First-principles data

NiSi2 (space group Fm-3m), Pt on Ni's site, rich limits set by the pure elements or spontaneous vacancies, ignoring other compounds
functional: r2SCAN
remark: not checked against measurements
dissolution energy of Pt from bulk Pt (Ni-rich): -0.66 eV
dissolution energy of Pt from bulk Pt (Si-rich): -0.99 eV

S/Ru(10-10), 1.4 S atoms per nm², energetically preferred site
functional: rev-vdW-DF2
signed vertical distance of S above the clean slab's top atoms: 1.22 Å
S–Ru nearest-neighbour distance: 2.35 Å
Bader charge of the sulfur atom: -0.45 e

bare Re(0001) surface, ordered monolayer of the phosphonic acid C12H27O3P (R-PO(OH)2 → RPO3H* + ½ H2, R = dodecyl)
functional: r2SCAN+rVV10 on rev-vdW-DF2 geometries
remark: not checked against measurements; a small difference, which magnifies errors
energy change per molecule added on taking the packing density from 3.81 to 4.36 per nm² (negative if energy is released): -4.2 eV
energy change per molecule added on taking the packing density from 4.36 to 5.08 per nm² (negative if energy is released): -3.5 eV

gas-phase dissociative electron attachment e⁻ + Hf(iPr)(NMe2)3 → Hf(iPr)(NMe2)2⁻ + NMe2
functional: r2SCAN-D4//ωB97X-D3(BJ)
remark: not checked against measurements
thermodynamic threshold (T = 0 K): 3.86 eV

α-AlF3(01-12) at its fivefold site, ligand transfer F* + SiCl3(CH3) → Cl* + SiFCl2(CH3), which hands Cl to a top Al atom (originally bonded to 5 F), 1.92 nm² cell
functional: rev-vdW-DF2//r2SCAN+rVV10
remark: r2SCAN+rVV10 missed its lab check on barriers
ΔE‡ relative to the adsorbed state: 0.34 eV
TS energy relative to separated reactants: -0.35 eV
reverse barrier height referenced to the adsorbed products: 0.15 eV

N_O near the a-Al2O3/a-InGaZnO4 interface, 2.5 Å into the a-InGaZnO4 from interface 1
functional: TASK
remark: one site in one model; a metastable level in HSE06; the glass itself may hold the carrier; the same calculation in HSE06 missed its lab check
(0/-1) charge transition level above the VBM of amorphous InGaZnO4: 0.75 eV

a-GaZnO (Ga:Zn = 1:1), O atom (neighbours Ga at 1.91 Å (which has 4 O), Ga at 1.92 Å (4 O), Ga at 1.98 Å (4 O); 2.19 Å from the defect) at an O vacancy (charge +2; the missing O was bonded to 3 Ga; nearest metals Ga at 1.8 Å, Ga at 1.8 Å, Ga at 2.3 Å, Zn at 3.3 Å and Zn at 3.4 Å)
functional: r2SCAN
remark: not checked against measurements; a learned potential made the glass; includes a lasting rearrangement of the glass; without the cell's charged background, about 0.2 eV higher per unit of positive charge; with the core hole its sign may differ
initial-state O 1s core-level binding energy shift relative to the O average in the defect-free film: 1.07 eV
O 1s binding energy shift in the initial-state approximation, relative to the same atom without the defect: 0.90 eV

diamond cubic silicon (space group No. 227), (Ge_Si + N_Si) complex, overall spin moment 0 μB when the defect charge is +1, 1 μB when it is 0
functional: r2SCAN
remark: such values missed their lab check
E(q = +1, R_eq of q = 0) − E(q = +1, R_eq of q = +1): 0.18 eV
Huang-Rhys parameter for charge state +1, from the relaxed geometry of charge state 0: 13
effective phonon energy ħΩ in charge state +1, along the +1/0 configuration coordinate: 14 meV
E(q = 0, R_eq of q = +1) − E(q = 0, R_eq of q = 0): 0.37 eV
Huang-Rhys parameter for charge state 0, from the relaxed geometry of charge state +1: 20
effective phonon energy ħΩ in charge state 0, along the +1/0 configuration coordinate: 19 meV